First-principles data

rhombohedral ordered Sn₀.₁Si₀.₉ in R3m, substitutional antimony on the tin site (Sb_Sn), 1 of 4 replaced
functional: DFT (r2SCAN)
substitutional energy: 0.40 eV

rhombohedral Al₂ZnS₄ in R3m, 2D slab, 1 ML
functional: PBE+D3(BJ)
remark: doubtful
work function: 3.21 eV

Bi2Sb2Se3STe2 in Pm, sheet, 1 layer
functional: PBE+D4
remark: doubtful
ionization potential (IP): 5.61 eV

C49 HfSi₂, (001) slab, t_film = 9.1 Å
functional: DFT (PBE)
mean density of states in a window of roughly ±0.2 eV centred on EF: 0.341 states/eV per atom

orthorhombic CdPbSe₂ in Pmn2₁, (100) slab, t_film = 6.1 Å
functional: DFT (r2SCAN)
computed energy gap: 0.96 eV

B-Nb₂O₅ in C2/c
functional: DFT (PBE)
computed maximum gap around the Fermi energy: 2.647 eV
computed energy of the lowest unoccupied state relative to the highest occupied state: 2.647 eV
lab value: Nb2O5 (phase not stated): band gap = 3.4 eV (approximate)

rhombohedral ordered In₀.₅Al₀.₅N in R3m, (112̄0) slab, t_film = 10.0 Å
functional: DFT (PBE)
ionization potential (IP): 5.17 eV

TiMo in Cmmm, (010) surface, 21.0 Å film
functional: DFT (PBE)
surface energy: 2.18 J/m^2

monoclinic SnZrS₄ in Pc, neutral antisite tin on the zirconium sublattice (Sn_Zr), supercell of 24 atoms
functional: DFT (r2SCAN)
mean radial shift ⟨Δr⟩ of the defect's first neighbours (negative if inward): 0.050 Å
max. displacement of host atoms: 0.170 Å

Sr2Sb2BiP in Imma
functional: DFT (PBEsol)
remark: doubtful: the cell and its end members may not have kept one structure
enthalpy of mixing ΔH_mix from the P4/nmm end members SrSbP and SrSbBi: 35.74 meV atom⁻¹

monoclinic HfSi₃O₈ in C2
functional: MACE-MPA-0 (machine-learned potential)
formation energy per atom: -3.08 eV atom⁻¹

HfPt2S6 in P-31m, sheet, 1 layer
functional: SevenNet-0+D3(BJ) (machine-learned potential)
cleavage energy: 0.57 J/m^2

tetragonal Nb₂SrPbO₆ in I4̄2m, (100) slab, t_film = 8.6 Å
functional: DFT (r2SCAN)
work function: 3.27 eV

orthorhombic ordered Hf₀.₇₅Zr₀.₂₅O₂ in Amm2, substitutional silicon on the hafnium site (Si_Hf) (site 1 of 2), 1 of 6 replaced
functional: DFT (PBEsol)
computed maximum gap around the Fermi energy: 3.858 eV
computed energy of the lowest unoccupied state relative to the highest occupied state: 3.858 eV

Mg4ZnO5 in R-3m, Cu substituting for Zn, 1 in 4
functional: DFT (PBE)
lattice parameter a: 3.013 Å
unit cell dimension c: 36.92 Å
mean distance between the dopant and its 6 nearest neighbours: 2.168 Å
relative change in volume per atom: -0.021 %

hexagonal MoSSe in P6̄m2, neutral vacant molybdenum site (Va_Mo) (next to 6 Se), supercell of 24 atoms
functional: PBE+D3(BJ)
computed energy of the lowest unoccupied state relative to the highest occupied state: 0.000 eV